With r²SCAN+rVV10//rev-vdW-DF2, we obtain for adsorbed NHNH on Ir(111) (remark: the same calculation in rev-vdW-DF2 missed its lab check) an adsorption energy E$_{ads}$ (negative = bound) of -2.40 eV and a formation energy relative to NH$_3$(g) and H$_2$(g) of 1.18 eV.
Calculations on O vacancy in the vicinity of the a-InGaZnO$_4$/a-SiO$_2$ interface (6.4 Å into the amorphous InGaZnO4 from interface 1, total charge 0, reaction: the O vacancy + H2 → 2 H on its cations) with r2SCAN meta-GGA (remark: one path at one site in one model; may include a change elsewhere in the stack; the reactants have a lower arrangement; only H's modes are counted, with one too many at the saddle; not checked against measurements) yield a ZPE(TS) − ZPE(initial state), H isotope of -0.054 eV, a zero-point correction to the forward migration or reaction barrier for ²H of -0.038 eV, a zero-point energy correction to the reverse barrier for hydrogen of -0.023 eV, a zero-point energy correction to the reverse barrier for deuterium of -0.016 eV, a ZPE correction to the reaction energy (H) of -0.031 eV and a ΔE$_{ZPE}$ (reaction, D) of -0.022 eV.
With r²SCAN+rVV10//rev-vdW-DF2, we obtain for the reaction cyclo[CH(SiH)CHCHCHCH]* → (Cp)* + SiH* on Ni-terminated δ-Ni2Si(100) (axes b < a < c) (remark: the same calculation in rev-vdW-DF2 missed its lab check) an E$_a$ from the adsorbed reactant of 0.66 eV.
Calculations on polar orthorhombic (Pca21) ZrO2 with Sn on 12.5% of the cation sites (stress-free, one quasi-random Zr28Sn4O64 cell, lowest unconstrained path found for polarization reversal in 32 formula units) with DFT (PBEsol) (remark: not checked against measurements; the saddle is unconfirmed) yield a transition-state energy for polarization switching, relative to the initial polar state of 27.6 meV per formula unit.
With HSE06 ΔSCF on r²SCAN+rVV10 geometries, we obtain for a surface Al atom (bonded to 3 N, and to Br of the adsorbate; 0.1 Å below the adsorbate-free surface's top heavy atom) beside intact adsorbed HBr on bare AlN(10-10) (coverage 1.08 per nm²) (remark: its lab check passed, but had no case like this; at best metastable, as a reacted form is lower) a ΔBE(Al 2p3/2) vs. the substrate peak of 0.72 eV.
With rev-vdW-DF2, we obtain for an ordered monolayer of the alcohol C18H38O (R-OH → RO* + H*, R = octadecyl, H* on a surface anion) on bare (001)-oriented monoclinic HfO$_2$ surface (3.79 molecules per nm², 1 per cell) (remark: not checked against measurements) a monolayer formation energy per molecule from the uncoated substrate and the vapor (negative values favorable) of -3.56 eV and a reaction energy per unit area relative to the uncoated surface and gas-phase molecules (negative = favorable) of -13.5 eV/nm².
Calculations on the first transition structure for hydrolytic Si–O bond scission aided by H$_3$PO$_4$ in Si(OSiH$_3$)(OH)F-OSiH$_3$ (a molecular model of SiO$_2$) in aqueous medium (3 further explicit waters, etchant at 1 mol/L, associative path; at this point: Si-O forms) with ωB97M-V/SMD//B3LYP-D4 yield a Si–O(leaving group) Wiberg bond index of 0.69, an IAO atomic charge at the Si centre of 1.97 e, an IAO charge on the leaving O of -1.00 e and a Wiberg bond index (WBI) for the incipient Si–O bond of 0.19.
Calculations on interstitial N at the Σ3 (112)[1-10] symmetric tilt grain boundary in CsCl-type RhAl (most stable site, one solute atom per 0.87 nm²) with r2SCAN meta-GGA yield a distance from the N solute to the nearest Al atom of 1.88 Å, a distance from the N solute to the nearest Rh atom of 2.07 Å, a net atomic charge of the N solute (Bader) of -2.04 e and a Voronoi volume of the N solute of 8.7 Å3.
With HSE06 hybrid DFT, we obtain for an adatom of S on free-standing monolayer 2H-WSe2 (remark: the same atoms are lower as another defect; not checked against measurements) a ΔH$_f$ for q = 0 with α-S as the reservoir of 1.49 eV.
Calculations on an O atom (bonded to 2 In and 2 Ga; 3.66 Å from the defect) at an O vacancy holding one H (charge +1; as H on metal; the missing O was bonded to 2 In, 1 Ga and 1 Zn; nearest metals Ga at 2.0 Å, Zn at 2.2 Å, In at 2.4 Å, In at 2.6 Å and In at 2.8 Å) in amorphous In-Ga-Zn-O (In:Ga:Zn = 4:1:1) with LAK on r²SCAN geometries (remark: such values missed their lab check; a learned potential made the glass) yield a ¹⁷O quadrupolar coupling constant C_Q of 2.55 MHz.
Calculations on one Ne atom in hydrogen-free a-SiOC containing 9 at.% carbon (Si$_{42}$C$_{10}$O$_{64}$ cell) (at one cell's bottleneck, in a ring of 10 Si, 1 C and 9 O atoms, centred 2.34 Å from the nearest atom of the undisturbed glass, closest contact Ne to O 2.43 Å) with r²SCAN+rVV10 (remark: the glass is a bond-switching model) yield a diffusion jump length λ of 4.6 Å, a maximum displacement of any glass atom between the initial and final states of the hop of 0.0 Å, a barrier height of that single hop above the higher of its two minima, at coarser numerical settings of 0.30 eV and an E$_m$ of that single hop from its lower-energy site (coarser settings) of 0.31 eV.
Calculations on an In atom (bonded to 5 O; 2.78 Å from the defect) at interstitial H (charge -1; as a hydroxyl; nearest metals In at 2.6 Å, In at 2.6 Å, In at 2.8 Å, Zn at 3.1 Å and In at 3.2 Å) in amorphous In-Ga-Zn-O (In:Ga:Zn = 2:2:1) with LAK on r²SCAN geometries (remark: such values missed their lab check, which had only other elements; a learned potential made the glass; metals trap two of the electrons, and in HSE06 such forms are almost never as stable as charge +1; includes a lasting rearrangement of the glass) yield a ¹¹⁵In NQCC (C_Q) of 71 MHz.
Calculations on HfI$_4$(ads) on dehydrated amorphous SiO$_2$, 1.4 free OH per 100 Å², strained Si exposed (coverage 0.69 per nm², reacted: its Hf on 1 O, 1 of its I on 1 Si, inserted into a surface bond, and in the surface 1 Si-O bond opened) with rev-vdW-DF2//r²SCAN+rVV10 (remark: the same calculation in r2SCAN+rVV10 missed its lab check; one small patch, and a learned potential made the glass; the surface is metastable, as it has a lower form; other products may be lower) yield a reactive adsorption energy from the gas (negative if exothermic) of -1.25 eV.
Calculations on the solute element Si at the (110)-oriented free surface of Mo (No. 229) (unreconstructed, with the step along [1-11], on the vicinal (5 4 -1) surface with terraces 11.5 Å wide, one Si per 8.1 Å of step, relative to Si in place of a top-layer Mo atom in the terrace's middle) with r²SCAN+rVV10 on rescaled PBEsol geometries (remark: not checked against measurements) yield a site energy E$_{site}$ of an impurity substituting for a host Mo atom in the step-edge row of -0.30 eV, a site energy for substitution of a top-layer Mo atom at the foot of the step of 0.89 eV, an energy of the adatom site at the step, with the extra Mo atom at its bulk chemical potential of 0.14 eV and an energy of the terrace adatom site, with the extra Mo atom at its bulk chemical potential of 0.94 eV.
With scalar-relativistic MP2, we obtain for an isolated pair of neutral Fe and Ta atoms (lowest electronic state found, relative to the separate atoms) (remark: not checked against measurements; lacks spin-orbit coupling, which matters here; far from CCSD(T), as second order isn't enough) an interatomic potential at 1.2 Å of 32.56 eV, an interatomic potential at 1.3 Å of 13.32 eV, an interatomic potential at 1.4 Å of 1.884 eV and an interatomic potential at 1.5 Å of -3.978 eV.
Calculations on the aqueous cleavage of the In-As bond of InCl2(H2O)-AsH2 (a cluster model of InAs) by HCl (3 further explicit waters, etchant at 1 mol/L, its parts already together, a path on which the metal first binds the new group) with LC-ωPBE-D3(BJ)/SMD//B3LYP-D4 (remark: this method missed its lab check; the change with temperature is unreliable; the metal has fewer neighbors than in many solids, so may react far more easily than its film; the metal may hold too few waters; ωB97M-V's barriers on metals are below measured ones) yield a log10 of the Eyring rate constant per bond (s⁻¹) at 80 °C and 1 M preassociated etchant of 7.2.
Calculations on the cleavage of the Ge–O bond by aqueous HF$_2$⁻ in the GeF$_3$-OGe(OH)$_3$ cluster model of GeO$_2$ (3 further explicit waters, etchant at 1 mol/L, associative path) with LC-ωPBE-D3(BJ)/SMD//B3LYP-D4 (remark: this method missed its lab check; the change with temperature is unreliable) yield a log₁₀(k$_{TST}$/s⁻¹) per bond (80 °C, [etchant] = 1 M) of 6.0.
With PBEsol on r²SCAN geometries, we obtain for Mg migration by the vacancy mechanism in WSi2 (I4/mmm) (on Si's site, paired with a vacancy of Si) (remark: not checked against measurements; activation energies built on it missed their lab check) a migration barrier within the (001) plane of 0.77 eV, an E$_m$ (3D), upper bound of 2.03 eV and a highest saddle-point energy for solute jumps, relative to the most stable solute–vacancy pair of 0.40 eV.
Calculations on C at the Ti position in tetragonal TiPbO$_3$ with DD-RSH-CAM yield a charge-state transition level (2+/0) referenced to the VBM of 0.37 eV, a charge-state transition level (2+/0) under the CBM of 3.51 eV, a charge-state transition level (0/2-) referenced to the VBM of 3.48 eV and a charge-state transition level (0/2-) under the CBM of 0.40 eV.
Calculations on the band of the bend of SiH bonded to Ge and two Si (2 modes per cell) at the reacting site before the step Cl* + H* → HCl(g) (at two bonded surface atoms (Si-Cl and Ge-H)) on otherwise H-terminated Si(110) (1.3 nm² cell) with DFT (PBEsol) (remark: not checked against measurements; rough, from few k-points) yield an infrared band strength per cell, summed over the two in-plane axes of 630 km/mol.
Calculations on La at the Si position in titanium silicide (TiSi$_2$) (No. 70) with optB86b-vdW on r²SCAN geometries (remark: not checked against measurements; may not be converged with the cell's size) yield a defect formation energy of dissolved La, chemical potentials fixed by bulk La and bulk Si of 2.94 eV.
Calculations on the gas-phase dissociative electron attachment e⁻ + c-C4HF7 → C4HF6 (SMILES F[C]1C(F)C(F)(F)C1(F)F) + F⁻ (parent molecule: heptafluorocyclobutane) with r²SCAN-D4//ωB97X-D3(BJ) (remark: not checked against measurements) yield a thermochemical threshold at 0 K of 1.46 eV.
With LAK + Landauer transport, we obtain for Mg at the (10-12)[1-210] symmetric tilt grain boundary in hcp Ru (substituting for Ru, 1.46 solute atoms per nm²) (remark: the same calculation in r2SCAN missed its lab check on pure metals' clean boundaries; may not be converged) an excess specific resistance relative to the clean boundary of 0.043 fΩ m², a RA product of 0.594 fΩ m², a mean electron reflection probability of 50.9 % and a specific Landauer conductance (per unit area) of 0.8582 ×10¹⁵ S/m².
With optB88-vdW on rev-vdW-DF2 geometries, we obtain for an ordered monolayer of the carboxylic acid C7H6O2 (R-COOH → RCOO* + H*, R = phenyl, H* on a surface anion) on bare ($\bar{1}$11)-oriented monoclinic ZrO$_2$ surface (4.51 molecules per nm², 2 per cell) (remark: not checked against measurements) a monolayer formation energy per molecule from the uncoated substrate and the vapor (negative values favorable) of -2.48 eV.